{"formula": "In-doped wurtzite AlN with In on 8.33% of cation sites", "case": "ε = +3% (biaxial), (0001) film, Al44In4N48 SQS supercell, collective wurtzite-to-wurtzite inversion via the layered-hexagonal geometry", "xc": "PBEsol", "remark": "the same calculation in r2SCAN+rVV10 missed its lab check; real films switch at far lower fields", "Ec,int from the path's maximum slope, forward direction [MV/cm]": 23.8, "intrinsic switching field from the maximum slope of the energy path, backward [MV/cm]": 23.8}
{"formula": "IrF5 + HF abstraction channel of the gas-phase H + IrF6 reaction", "xc": "transition-state theory with Eckart tunneling on PW6B95-D3(BJ)//ωB97X-D3(BJ)", "remark": "not checked against measurements; spin-contaminated; part of the path wasn't followed, so the barrier may be higher; strong spin-orbit coupling is left out", "base-10 logarithm of the limiting high-pressure rate constant k∞ in cm³ molecule⁻¹ s⁻¹ at 100 °C": -9.1, "base-10 logarithm of the limiting high-pressure rate constant k∞ in cm³ molecule⁻¹ s⁻¹ at 200 °C": -9.2, "base-10 logarithm of the limiting high-pressure rate constant k∞ in cm³ molecule⁻¹ s⁻¹ at 300 °C": -9.3, "base-10 logarithm of the limiting high-pressure rate constant k∞ in cm³ molecule⁻¹ s⁻¹ at 400 °C": -9.3}